Computed values

[HSE] hexagonal gallium(III) nitride, complex of Sc replacing Ga and B replacing Ga, charge +1, spin 1/2, about Cs symmetry, nucleus: Ga with 4 N at 1.92 to 1.96 Å, 1.96 Å from the atom with the most spin (remark: the isotropic part lacks core polarization): ⁶⁹Ga isotropic hyperfine coupling = -91.7 MHz, Ga-69 dipolar hyperfine constant A_dip (A∥ = A_iso + 2A_dip) = 2.96 MHz